DFT results

Ba3O8Ta2 in R-3m by r²SCAN -> enthalpy of formation -3.2 eV/atom
LaCuO3 in R-3c by r2SCAN+U -> enthalpy of formation -2.3 eV/atom
Cu2HgO4 in C2/m by r²SCAN -> enthalpy of formation -0.4 eV/atom
B3Ca5N6 in Im-3m by r2SCAN+rVV10 -> enthalpy of formation -1.3 eV/atom
Mo2O8ScZn3 in P-1 by r2SCAN+U -> enthalpy of formation -2.2 eV/atom
KSe3Ta in P63mc by r2SCAN+rVV10 -> enthalpy of formation -1.1 eV/atom
NNb4Re2 in Fd-3m by r²SCAN -> enthalpy of formation -0.5 eV/atom
chalcopyrite GaLiTe2 by r²SCAN -> enthalpy of formation -0.7 eV/atom
AsCdGeP in I212121 by r²SCAN -> enthalpy of formation -0.2 eV/atom
N8Sc5Ti3 in R-3m by r²SCAN -> enthalpy of formation -2.1 eV/atom
rhombohedral Bi2Se3 in R-3m by optB86b-vdW -> enthalpy of formation -0.4 eV/atom [experiment: formation enthalpy -33.45 kcal/mol, or -0.2901 eV/atom (298 K, thermochemical measurement)]
MgN6Ti5 in C2/m by r²SCAN -> enthalpy of formation -1.8 eV/atom